According to optB88-vdW//r²SCAN+rVV10, the reaction [C3H2N2]H* + Hf(NMe2)4 → [C3H2N2]Hf(NMe2)3* + HNMe2 (Hf(NMe2)4 = tetrakis(dimethylamido)hafnium) at a full inhibitor layer of imidazole (bound by imidazole → C3H3N2* + ½ H2; 6.1 per nm²), less one molecule per cell, on clean (110) surface of tungsten (cell footprint 1.48 nm²) (remark: not checked against measurements) has a transition-state energy (relative to the separated reactants) of 0.11 eV, an activation barrier (from the adsorbed state) of 1.39 eV, a reaction energy (from the separated reactants to the adsorbed products) of -0.25 eV and a reaction energy (from the separated reactants to the separated products) of -0.31 eV.
At the transition-state theory on rev-vdW-DF2//r²SCAN+rVV10 level, the reaction [C2H3O2]* + HfCp2Me2 → Me* + [C2H3O2]Hf(C5H5)2Me* (HfCp2Me2 = bis(cyclopentadienyl)dimethylhafnium) at a full inhibitor layer of acetic acid (bound by AcOH → C2H3O2* + ½ H2; 7.6 per nm²) on clean (0001) surface of ruthenium (1.57 nm² slab cell, gas phase at 10 Pa) (remark: not checked against measurements; from a constrained structure, not a true saddle; the final products' energy is unknown; with estimated vibrations) shows a log10 of the net rate per site in s⁻¹, ignoring competing reactions (150 °C) of -55.6, a log10 of the net rate per site in s⁻¹, ignoring competing reactions (250 °C) of -45.6 and a log10 of the net rate per site in s⁻¹, ignoring competing reactions (350 °C) of -38.8.
At the transition-state theory on r²SCAN+rVV10 level, the reaction MoCl5 → MoCl4* + Cl* at a full inhibitor layer of benzoic acid (bound by PhCOOH → C7H5O2* + ½ H2; 5.6 per nm²) on bare (100) face of TiN (1.78 nm² slab cell, gas phase at 10 Pa) (remark: not checked against measurements; a surface atom is drawn up, over an unknown barrier; each molecule is taken to wait as the bound ion; from a constrained structure, not a true saddle; the adsorbed precursor is ionized, so this holds only at about one per cell; the final products' energy is unknown; with estimated vibrations) shows a log10 of the net rate per site in s⁻¹, ignoring competing reactions (250 °C) of -45.4, a log10 of the net rate per site in s⁻¹, ignoring competing reactions (400 °C) of -32.9 and a log10 of the net rate per site in s⁻¹, ignoring competing reactions (550 °C) of -25.6.
At the transition-state theory on r²SCAN+rVV10 level, the reaction [C6H6N]* + GaMe3 → Me* + [C6H6N]GaMe2 (GaMe3 = trimethylgallium) at a full inhibitor layer of aniline (bound by aniline + OH* → C6H6N* + H2O; 4.2 per nm²) on amorphous HfO2 with 6.7 OH per nm² (1.19 nm² cell, gas at 10 Pa) (remark: not checked against measurements; from a constrained structure, not a true saddle; one patch of a glass that a learned potential made; with estimated vibrations) shows a log10 of the prefactor of the reaction from the adsorbed state in s⁻¹ (250 °C) of 8.0 and a log10 of the rate constant of the reaction from the adsorbed state in s⁻¹ (250 °C) of -8.3.
At the transition-state theory on optB88-vdW//r²SCAN+rVV10 (no better than guessing on published processes) level, the initial uptake of (cyclopentadienyl)tris(dimethylamido)hafnium with no inhibitor on bare Cu(100) versus amorphous SiO2 with 4.1 OH per nm² (precursor at 10 Pa) (remark: r2SCAN+rVV10 missed its lab check on sticking probabilities; first steps on ideal surfaces, not a film's selectivity; one patch of a glass that a learned potential made; the slab has a lower form; this approach missed its lab check on selectivity; uptake on Cu(100) may be too high) shows a log10 of the uptake rate on Cu(100) over that on SiO2 (250 °C) of -4.3.
According to transition-state theory on rev-vdW-DF2//r²SCAN+rVV10, HfCl4 adsorbed on a full inhibitor layer of phenol (bound by phenol + OH* → C6H5O* + H2O; 4.1 per nm²), less one molecule per cell, on amorphous SiO2 with 4.1 OH per nm² (1.45 nm² cell, gas at 10 Pa) (remark: not checked against measurements; one patch of a glass that a learned potential made; the slab has a lower form; with estimated vibrations) has a log10 of the equilibrium fractional coverage by the intact molecule, ignoring reactions (250 °C) of -8.4.
At the transition-state theory on r²SCAN+rVV10 level, the reaction Hf(NEtMe)4 → C12H31HfN4* + H* (by C-H scission; Hf(NEtMe)4 = tetrakis(ethylmethylamido)hafnium) on bare TiC(100) (1.21 nm² cell, gas at 10 Pa) (remark: this method missed its lab check on sticking probabilities; crowded by its periodic images) shows a log10 of the prefactor of the reaction from the adsorbed state in s⁻¹ (250 °C) of 14.6 and a log10 of the rate constant of the reaction from the adsorbed state in s⁻¹ (250 °C) of 4.6.
At the rev-vdW-DF2//r²SCAN+rVV10 level, the reaction C9H13O3Si* + H2 → SiPh(OMe)3 + H* at a full inhibitor layer of trimethoxy(phenyl)silane (bound by SiPh(OMe)3 → SiC9H13O3* + ½ H2; 1.3 per nm²) on clean (110) surface of molybdenum (cell footprint 1.54 nm²) (remark: r2SCAN+rVV10 missed its lab check on layers' densities and losses) shows a reaction energy (from the separated reactants to the adsorbed products) of -0.85 eV, a reaction energy (from the separated reactants to the separated products) of 2.85 eV and a desorption energy of the gaseous product of 3.70 eV.
At the transition-state theory on r²SCAN+rVV10 level, the reaction Ru(tmm)(CO)3 → C7H5O3Ru* + H* (by C-H scission; Ru(tmm)(CO)3 = tricarbonyl(trimethylenemethane)ruthenium) on bare Rh(111) (0.99 nm² cell, gas at 10 Pa) (remark: this method missed its lab check on sticking probabilities; other bonds change too; r2SCAN+rVV10's magnetism here may be an artefact) shows a log10 of the net rate per site in s⁻¹, ignoring competing reactions (150 °C) of 4.2, a log10 of the net rate per site in s⁻¹, ignoring competing reactions (250 °C) of 4.2, a log10 of the net rate per site in s⁻¹, ignoring competing reactions (350 °C) of 4.1 and a log10 of the net rate per site in s⁻¹, ignoring competing reactions (450 °C) of 4.1.
At the transition-state theory on rev-vdW-DF2//r²SCAN+rVV10 level, the reaction [C4H9S]* + HfCp2Me2 → Me* + [C4H9S]Hf(C5H5)2Me (HfCp2Me2 = bis(cyclopentadienyl)dimethylhafnium) at a full inhibitor layer of butanethiol (bound by BuSH → C4H9S* + ½ H2; 6.1 per nm²), less one molecule per cell, on clean (111) surface of copper (1.48 nm² slab cell, gas phase at 10 Pa) (remark: not checked against measurements; a structure isn't fully relaxed; from a constrained structure, not a true saddle; the final products' energy is unknown; with estimated vibrations) shows a log10 of the net rate per site in s⁻¹, ignoring competing reactions (150 °C) of -44.6, a log10 of the net rate per site in s⁻¹, ignoring competing reactions (250 °C) of -36.4 and a log10 of the net rate per site in s⁻¹, ignoring competing reactions (350 °C) of -30.9.
At the rev-vdW-DF2//r²SCAN+rVV10 level, the reaction SiMe3(NMe2) → SiMe3* + NMe2* (SiMe3(NMe2) = (dimethylamino)trimethylsilane) on uncovered cubic TaN(100) in a distorted form (cell footprint 1.54 nm²) (remark: r2SCAN+rVV10 missed its lab check on barriers; a structure isn't fully relaxed; its electronic state is in doubt; the ideal slab's distortion is peculiar to this cell; the saddle may be that of another motion) shows an activation barrier (from the adsorbed state) of 0.43 eV and a transition-state energy (relative to the separated reactants) of -0.69 eV.
According to transition-state theory on ωB97M-V//r²SCAN+rVV10, H2 adsorbed on β-Si3N4(0001) with 6.0 OH and 6.0 NH per nm², carrying the product of Ru(chd)(CO)3 → Ru(chd)(CO)2* + CO (1.50 nm² slab cell, gas phase at 10 Pa) (remark: not checked against measurements; the reference surface relaxed to a lower form; the slab has a lower form) has a log10 of the equilibrium fractional coverage by the intact molecule, ignoring reactions (250 °C) of -7.7.